low quartz SiO2(10-10) with 7.6 vicinal silanols per square nanometre, etch step (*O)3Si(OH) + HF(g) + HF(g) → (*O)2SiF(OH) + *OH + HF(g) (HF breaking the Si-O back bond, with a second HF as the proton's relay), simulation cell of 1.31 nm² by r²SCAN+rVV10 -> zero-point contribution to the activation barrier measured from the adsorbed reactant -0.04 eV, zero-point energy difference, transition state minus isolated reactants 0.12 eV, zero-point energy correction to the co-adsorption energy of the two reactant molecules 0.16 eV, ΔE_ZPE (separated reactants → separated products) 0.11 eV
Ge(111) with one H bonded to every outermost Ge atom, etch step (*Ge)SiBr3 + Br(g) → *Ge• + SiBr4(g) (Br• breaking the last Si-Ge back bond, from the Si side), surface area of 1.25 nm² per cell by r²SCAN+rVV10 (remark: its electronic state is in doubt; the gas has taken charge in one state, which semilocal DFT tends to put too low) -> zero-point energy contribution to the activation energy from the adsorbed state 0.00 eV
Si(110), with one H on each top Si atom, etch step (*Si)(*SiH)2SiCl + HF(g) → (*Si)(*SiH)SiClF + *SiH2 (HF breaking the Si-Si chain bond), 1.25 nm² cell by r²SCAN+rVV10 -> zero-point contribution to the activation barrier measured from the adsorbed reactant -0.13 eV, zero-point energy difference, transition state minus isolated reactants -0.07 eV, ΔZPE for reactant adsorption 0.05 eV, zero-point energy difference, product minus isolated reactants 0.04 eV